Calculated properties

DFT (r2SCAN) gives an O atom (bonded to 3 Ga at 1.81 to 1.93 Å) in non-crystalline In–Ga–Zn oxide with [In]:[Ga]:[Zn] = 1:4:1 (sample 8, generated by quenching, no defect introduced) (remark: such values missed their lab check; a learned potential made the glass) a ¹⁷O quadrupole coupling C_Q (eQV_zz/h) of 4.83 MHz and a η_Q of 0.23.

PBE0-D3(BJ)//ωB97X-D3(BJ) predicts that the reactant complex of the gas-phase protolysis Ru(acac)2(CO)2 + HCl → Ru(acac)Cl(CO)2 + Hacac (singlet; Hacac: acetylacetone (enol), acac: acetylacetonate) (remark: not checked against measurements) has an enthalpy relative to the separated reactants at 298 K of -34.8 kJ mol⁻¹.

DFT (r2SCAN) predicts that brittle cleavage parallel to the (10-10) crystallographic plane of GaP (space group P63mc) (wurtzite phase, interplanar distance 2.22 Å at the cut, each surface terminated by Ga and P) (remark: on a k-mesh that may miss the band edges) has a calculated band-gap energy at an unrelaxed cleavage opening of 1.05 Å of 0.91 eV, a calculated band-gap energy at an unrelaxed cleavage opening of 1.4 Å of 0.78 eV, a calculated band-gap energy at an unrelaxed cleavage opening of 1.9 Å of 0.65 eV, a calculated band-gap energy at an unrelaxed cleavage opening of 2.6 Å of 0.56 eV and a calculated band-gap energy at an unrelaxed cleavage opening of 3.6 Å of 0.53 eV.

PBEsol on rescaled r2SCAN geometries gives the complex of two arsenic atoms replacing two silicon atoms in NiSi (space group Pnma) (MnP prototype, 96 atoms in the defect-free supercell) (remark: not checked against measurements; only an order of magnitude, with no vibrational entropy) an equilibrium log₁₀[c_pair/(c_1 c_2)] in dilute solution at 100 °C (c_1 and c_2 for unpaired atoms, all concentrations per host atom) of 0.8 and an equilibrium log₁₀[c_pair/(c_1 c_2)] in dilute solution at 400 °C (c_1 and c_2 for unpaired atoms, all concentrations per host atom) of 0.7.

r2SCAN with HSE06 band edges predicts that a Pt-on-Si substitution in Si2CN4 (space group Aea2) (Δμ_Pt = 0 eV, Δμ_Si = -2.98 eV, relative to the elemental phases) (remark: the host itself is unstable; the chemical potentials are unsure; not checked against measurements) has a ΔE_f(q = +1) with the Fermi energy at the VBM of 4.01 eV, a ΔE_f(q = 0) with the Fermi energy at the VBM of 4.95 eV, a ΔE_f(q = -1) with the Fermi energy at the VBM of 7.27 eV, a ΔE_f(q = -2) with the Fermi energy at the VBM of 10.83 eV and a formation energy with the Fermi level at midgap of 4.38 eV.

rev-vdW-DF2 predicts that the reaction HI* → H* + I* on Ru(0001) precovered with 2.5 acac per nm² (1.59 nm² cell, acac: acetylacetonate) (remark: this method missed its lab check on clean surfaces' barriers; the layer rearranges into a higher form than its reference, and a lower one may exist; a lower path, on which other bonds change too, may exist; the clean surface's value is doubtful; the saddle is mainly another motion than the bond's breaking; it binds differently on the clean surface; the clean surface's cell may differ in width) has a TS energy shift, covered minus clean surface, gas-referenced of 0.76 eV.

DD-r2SCAN gives C on O's site next to interstitial Li in α-quartz SiO2 (space group P3221) (net spin 1 μB at charge +2 and 2 μB at charge +1, in a metastable form at charge +2) (remark: one charge is never the lowest (negative U); it has rearranged away from the named sites; the pair isn't bound at some charges) a transition level ε(2+/+) measured from the VBM of 2.26 eV and a transition level ε(2+/+) measured down from the CBM of 8.32 eV.

HSE06 on r2SCAN geometries gives an O atom (bonded to 4 Zn; 2.72 Å from the defect) at interstitial H (charge -1; as a hydroxyl; nearest metals Zn at 2.5 Å, Zn at 2.5 Å, In at 2.7 Å, Zn at 2.7 Å and Zn at 2.8 Å) in amorphous In-Ga-Zn oxide (In:Ga:Zn = 1:1:4) (remark: such values missed their lab check; a learned potential made the glass; metals trap two of the electrons, and in HSE06 such forms are almost never as stable as charge +1; includes a lasting rearrangement of the glass) a ¹⁷O quadrupole coupling C_Q (eQV_zz/h) of -2.13 MHz.

r2SCAN+rVV10//rev-vdW-DF2 gives Hf(CpH)(NH2)Cl2 adsorbed on Hf/N-terminated HfN(100) (remark: the same calculation in rev-vdW-DF2 missed its lab check) an E_form (ref. Hf(s), CH4(g), HCl(g), NH3(g), H2(g)) of -2.41 eV.

DFT (r2SCAN) gives a Ga atom (bonded to 5 O; 2.58 Å from the defect) at interstitial H (charge +1; as a hydroxyl; nearest metals Ga at 2.4 Å, Ga at 2.6 Å, Ga at 2.9 Å, Ga at 2.9 Å and In at 3.1 Å) in a-InGaO (In:Ga = 1:5) (remark: such values missed their lab check; a learned potential made the glass; includes a lasting rearrangement of the glass) a ⁷¹Ga quadrupolar coupling constant C_Q of 21.7 MHz and a η_Q of 0.31.

r2SCAN+rVV10 on rescaled r2SCAN geometries predicts that C trapped at a vacancy of Mo in MoN (space group Pnma) (remark: not checked against measurements) has a base-10 logarithm of the number of vacancies per host atom needed to bind half of the carbon atoms at 100 °C of -11.2, a base-10 logarithm of the number of vacancies per host atom needed to bind half of the carbon atoms at 400 °C of -6.1 and a base-10 logarithm of the number of vacancies per host atom needed to bind half of the carbon atoms at 800 °C of -3.7.

r2SCAN on HSE06 geometries gives a C–vacancy defect pair (C_B–V_N) in h-BN (space group P63/mmc) (experimental lattice parameters, charge state +1, S = 1/2, approximately C_2v symmetry) a N↑ − N↓ summed over all B atoms of 0.36 electrons, a N↑ − N↓ summed over all C atoms of 0.58 electrons and a N↑ − N↓ summed over all N atoms of 0.06 electrons.

harmonic transition-state theory on RPBE//rev-vdW-DF2 predicts that decomposition of adsorbed Cu(P(CH3)3) to Cu* plus P(CH3)3* on the θ-CuAl2(101) surface terminated by Al and Cu has a log₁₀ of the forward rate constant k_f (s⁻¹) at 200 °C of 4.3, a log₁₀ of the forward rate constant k_f (s⁻¹) at 300 °C of 5.7, a log₁₀ of the forward rate constant k_f (s⁻¹) at 400 °C of 6.7 and a log10(k_rev/s⁻¹) at 300 °C, per site at unit coverages of 8.3.

hybrid DFT (HSE06) gives N substituting for O, with H added, near the a-SiO2/a-InGaZnO4 interface (1.3 Å into the a-SiO2 from interface 1) (remark: one site in one model; not checked against measurements) an energy gain on capture of a free H atom (positive if bound) without change of the charge state 0 of 5.03 eV, a binding energy E_b referenced to an isolated H atom, positive for a bound state, for the Fermi level at the middle of the amorphous InGaZnO4 band gap of 5.03 eV and an energy released on binding a free H atom, with the Fermi level at the conduction-band minimum of amorphous InGaZnO4 of 4.31 eV.

hybrid DFT (HSE06) predicts that an Al atom (bonded to 4 N at 1.87 to 1.91 Å; 2.3 Å from the defect's centre; 0.9 Å into the Al0.25Ga0.75N from the interface at the N face (000-1) of GaN) at interstitial H (charge +1; 2.3 Å into the Al0.25Ga0.75N from the interface at the N face (000-1) of GaN) in a stack of epitaxial Al0.25Ga0.75N on GaN(0001) with no misfit strain relaxation (remark: one small model of the interface; the alloy is an ordered stand-in) has a q_Al (IAO, ground state) of 1.10 e.

PBEsol on HSE06 geometries predicts that a Pd-on-Ga substitution in hexagonal GaN (charge +1, spin 1, about C3v symmetry, nucleus: Ga with 4 N at 1.93 to 1.98 Å, 3.18 Å from the atom with the most spin, mean of 3 alike) (remark: the isotropic part lacks core polarization) has an isotropic hyperfine parameter a(⁶⁹Ga) of -14.6 MHz and a Ga-69 dipolar hyperfine constant A_dip (A∥ = A_iso + 2A_dip) of 0.49 MHz.